DFT results

compound, case, method, remark, result
sapphire (alumina), "lanthanum-on-aluminum substitution complexed with a zinc-on-aluminum substitution, charge 0, spin 1/2, about C1 symmetry, nucleus: La with 10 O at 2.14 to 3.00 Å, part of the defect, 4.12 Å from the atom with the most spin", PBEsol on HSE06 geometries, -, net spin on the atom (in its Voronoi cell) 0.036 electrons
amorphous In2O3, "reaction In-O + HCl → In-Cl + H-O of one molecule with one In-O bond, at one 2.21 Å bond picked for a low transition state, with the attacked In bonded to 5 O, and the leaving O to 4 In at angles of 91°, 97° and 155° to the bond, before the molecule comes", r2SCAN+rVV10, a learned potential made the glass, Bader charge of the attacked In 1.89 e; Bader charge of the leaving O -1.31 e